Formula  Symmetry  System  Theory  Remark  Result
tetragonal TiNiGe (titanium nickel germanide)  P4/nmm, tetragonal  -  r2SCAN+rVV10  -  D(E) averaged from about 0.4 eV below to about 0.4 eV above EF 0.530 states/eV per atom
hexagonal AgLa3SiSe7  P63, hexagonal  arsenic-on-selenium substitution (As(Se)) (site 1 of 3), 1 in every 28 substituted  CAM-B3LYP  doubtful  calculated largest energy gap near the Fermi level 3.591 eV
rhombohedral Zn13Al2 intermetallic  R-3m, rhombohedral  -  optPBE-vdW  -  D(E) averaged from about 0.4 eV below to about 0.4 eV above EF 0.300 states/eV per atom
tetragonal SrZn11 intermetallic  I41/amd, tetragonal  mercury-on-zinc substitution (Hg(Zn)) (site 1 of 3), 1 in every 22 substituted  HSE  -  substitution energy 0.03 eV
tetragonal ordered In0.4Ga0.6Sb(1 0 0) surface  I-4m2, tetragonal  film thickness 4.4 Å  HSE  -  γ_surf 0.38 J m-2
tetragonal Ba3Nb2S7 (barium niobium sulfide)  I4/mmm, tetragonal  neutral native sulfur interstitial (S(i)), 24-atom supercell, elemental reference states  GGA-PBEsol  -  E_f 0.59 eV
hexagonal Ti5In3 intermetallic  P63/mcm, hexagonal  aluminum-on-indium substitution (Al(In)), 1 in every 12 substituted  r²SCAN  -  substitution energy -0.42 eV
monoclinic Au4In3Sb (gold indium antimonide)  Cm, monoclinic  -  PET-OMat-S (machine-learned potential)  -  bulk modulus B0 67 GPa